Simulation summary

crystal  case  functional  remark  log10 of the net rate per site in s⁻¹, ignoring competing reactions (250 °C)  log10 of the net rate per site in s⁻¹, ignoring competing reactions (400 °C)  log10 of the net rate per site in s⁻¹, ignoring competing reactions (550 °C)
amorphous Al2O3 with 7.2 OH per nm²  reaction [CH3S]* + MoCl5 → Cl* + [CH3S]MoCl4 at a full inhibitor layer of methanethiol (bound by MeSH + OH* → CH3S* + H2O; 4.5 per nm²), less one molecule per cell,, 1.11 nm² cell, gas at 10 Pa  transition-state theory on HSE06-D3(BJ)//r²SCAN+rVV10  not checked against measurements; an unconfirmed saddle; one patch of a glass that a learned potential made; the slab has a lower form; with estimated vibrations  4.1  4.1  4.0